DFT results

Q: What does PBEsol give for ordered Ge0.125Si0.875 (R3m)?
A: The computed direct band gap is 1.257 eV.

Q: What does r2SCAN give for O3SSn2 (R-3m)?
A: The ρ_calc is 5.309 g/cc, the mean nearest-neighbour (NN) spacing is 2.178 Å, the a-axis lattice constant is 6.728 Å, the c is 15.20 Å and the mean O-site bond distance (CN = 3) is 2.114 Å.

Task: estimate the PBE+D3(BJ) result for PtS4Ta (P2/m).
Answer: E_form -0.68 eV atom⁻¹

Task: estimate the MACE-MPA-0 (machine-learned potential) result for C3Ge2Sn (P3m1).
Answer: elastic stiffness constant C44 53.36 GPa, Poisson's ratio (Voigt–Reuss–Hill average) 0.286, hardness (Vickers, empirical estimate) 10.32 GPa, polycrystalline longitudinal elastic wave velocity vl 6.203 km s⁻¹, vt (polycrystal) 3.393 km s⁻¹ and Debye temperature from elastic constants 467.6 K

Task: estimate the PBE result for Ga2AlAs2Bi (I-4m2) (on the lattice of Ga2AlAs2Sb) (remark: doubtful).
Answer: elastic stiffness constant C44 37.69 GPa, Poisson's ratio (Voigt–Reuss–Hill average) 0.294, polycrystalline longitudinal elastic wave velocity vl 4.212 km s⁻¹, vt (polycrystal) 2.273 km s⁻¹ and Debye temperature from elastic constants 256.2 K

Q: What does PET-OMat-S (machine-learned potential) give for CoNiRu2Si8 (Cm) (-1% axial strain in the [001] direction)?
A: The E(ε) − E(0) is 0.628 meV atom⁻¹ and the stress along the uniaxial loading direction (positive for tension) is -1.494 GPa.

Q: What does PBE+D3(BJ) give for ordered In0.75Ga0.25Se (P3m1)?
A: The elastic stiffness constant C13 is 11.36 GPa, the elastic stiffness constant C33 is 37.65 GPa, the elastic stiffness constant C44 is 8.53 GPa and the Poisson's ratio (Voigt–Reuss–Hill average) is 0.270.

Task: estimate the GFN1-xTB (tight binding) result for ordered PbSe0.5Te0.5 (P4mm) (+1% axial strain in the [001] direction).
Answer: V/N 29.1 A^3/atom